Simulation summary

[r²SCAN+U] Zn₂GaV₃O₈ (zinc gallium vanadium oxide) (R-3): nearest neighbours (Zn–O) = 1.97 Å, nearest neighbours (Ga–O) = 1.99 Å, nearest neighbours (V–O) = 2.00 Å
[r²SCAN+rVV10] AlSiAsS (P3m1): nearest neighbours (Al–S) = 2.32 Å, nearest neighbours (Si–As) = 2.37 Å